First-principles data

SrMg3(P2O7)2 (P2_1/c) | r²SCAN | average Bader charge of Sr: 1.72 e | average Bader charge of Mg: 1.78 e | average Bader charge of P: 3.88 e | average Bader charge of O: -1.61 e
TmYAg2Se4 (Cmm2) | r²SCAN | average Bader charge of Ag: 0.27 e | average Bader charge of Tm: 1.93 e | average Bader charge of Y: 1.98 e | average Bader charge of Se: -1.11 e